DFT results

Q: What does r2SCAN give for Ca4CuGa3 (space group Pmm2)?
A: The Drude plasma energy ħΩ_p is 3.63 eV, the rms band velocity at the Fermi level is 4.82 ×10⁵ m/s, the ρ0λ product is 19.5 ×10⁻¹⁶ Ω m², the lowest plasma frequency ωp is 1.30 eV, the plasma frequency along the direction where it is highest is 4.82 eV and the ρ0λ along the best axis is 12.1 ×10⁻¹⁶ Ω m².

Task: estimate the r2SCAN+rVV10 result for CH3EuO7S (space group P4_1).
Answer: average partial charge on europium by Bader partitioning 2.26 e, average partial charge on hydrogen by Bader partitioning 0.46 e, average partial charge on carbon by Bader partitioning 1.68 e, average partial charge on sulfur by Bader partitioning 4.13 e and average partial charge on oxygen by Bader partitioning -1.35 e

Task: estimate the r2SCAN result for HfCu5Zn7 (space group Imm2).
Answer: zz component of the Hf electric-field-gradient tensor in its principal axis system 6.00 ×10²¹ V/m², electric field gradient asymmetry η at the hafnium nucleus 0.28, magnitude of CQ(Hf) 489 MHz and highest NQR transition frequency for Hf 104 MHz

Q: What does r2SCAN+rVV10 give for Ca3Y3MgSe8 (space group R-3m)?
A: The Drude plasma energy ħΩ_p is 2.53 eV, the rms band velocity at the Fermi level is 5.51 ×10⁵ m/s, the ρ0λ product is 42.6 ×10⁻¹⁶ Ω m², the lowest plasma frequency ωp is 2.42 eV, the plasma frequency along the direction where it is highest is 2.58 eV and the ρ0λ along the best axis is 41.6 ×10⁻¹⁶ Ω m².

Task: estimate the r2SCAN result for double perovskite Ba2CoReO6.
Answer: mean combined spin moment of each Co atom and the polarization it induces 2.63 Bohr magnetons and mean combined spin moment of each Re atom and the polarization it induces 0.63 Bohr magnetons

Q: What does r2SCAN+U give for GdNi2O4 (space group Fd-3m)?
A: The logarithmic derivative of the magnetic moment with respect to volume is 0.21 and the bulk modulus is 161 GPa.

Q: What does r2SCAN give for LaTcSiN (space group P4/nmm)?
A: The ε1 at 633 nm is 8.1 and the imaginary part of the dielectric function at 633 nm is 12.

Task: estimate the r2SCAN result for BaY(BO3)2 (space group C2/c).
Answer: DOS at EF 0.25 per eV per atom